DFT results

monoclinic HfO2 (P2_1/c, No. 14), H–Si defect pair (H(i)–Si(Hf)), charge 0, spin 1/2, about C1 symmetry, nucleus: Hf with 7 O at 2.04 to 2.24 Å, 3.37 Å from the atom with the most spin by hybrid DFT (HSE06) (remark: this charge is never the stable one; the isotropic part lacks core polarization) => isotropic component of the ¹⁷⁷Hf hyperfine tensor 11.6 MHz, ¹⁷⁷Hf anisotropic hyperfine parameter b (A∥ = a + 2b) 0.90 MHz